Computed values

formula & system & method & remark & lower bound on the uptake rate ratio of bare SiGe to SiO$_{2}$ at 400 °C (in orders of magnitude) & lower bound on the uptake rate ratio of bare SiGe to SiO$_{2}$ at 500 °C (in orders of magnitude) & lower bound on the uptake rate ratio of bare SiGe to SiO$_{2}$ at 600 °C (in orders of magnitude) & upper bound on log₁₀[r$_{uptake}$(bare SiGe)/r$_{uptake}$(SiO$_{2}$)] at T = 400 °C & upper bound on log₁₀[r$_{uptake}$(bare SiGe)/r$_{uptake}$(SiO$_{2}$)] at T = 500 °C & upper bound on log₁₀[r$_{uptake}$(bare SiGe)/r$_{uptake}$(SiO$_{2}$)] at T = 600 °C \\
\hline
bare Si0.5Ge0.5(100), with buckled dimers (p(2×2)) versus amorphous SiO2 with 4.1 OH per nm² & initial uptake of GeH4 with no inhibitor, precursor at 10 Pa & transition-state theory on optB88-vdW//r2SCAN+rVV10 (no better than guessing on published processes) & r2SCAN+rVV10 missed its lab check on sticking probabilities; first steps on ideal surfaces, not a film's selectivity; one patch of a glass that a learned potential made; the limits are for a further step that takes 1 s or no time; the reference surface relaxed to a lower form; the slab has a lower form; this approach missed its lab check on selectivity; uptake on bare SiGe may be too low & 8.5 & 5.8 & 3.8 & 9.8 & 8.6 & 7.7 \\